Crystal; System; Theory; Remark; Result
CH3CH2O adsorbed on Mo(110); -; rev-vdW-DF2; -; "shortest O–Mo bond length between adsorbate and surface 2.13 Å; intramolecular C–H bond length of the adsorbed species 1.10 Å; C–C bond distance in the adsorbate 1.51 Å; intramolecular C–O bond length of the adsorbed species 1.46 Å"
H₂O adsorbed on the clean β-Mo₂N(001) surface; coverage 0.69 per nm², intact; rev-vdW-DF2; the surface is metastable, as it has a lower form; shortest bond from adsorbate O to surface Mo 2.29 Å